First-principles data

GaIrOs3Si3 in R3 / r2SCAN+rVV10 / rigidity modulus: 104 GPa / Young's modulus: 270 GPa
LiO8Pa3 in Pm-3m, (111)-oriented surface / r²SCAN / ionization potential (IP): 6.84 eV
CdF5Ga in C2/c / HSEsol / formation energy per atom: -2.60 eV per atom
Cr4HO6 in R3 / r2SCAN+U / largest local moment: 2.49 μ_B / Js: 1.31 T / FM stabilisation energy against the most favourable competing order: 3 meV per magnetic atom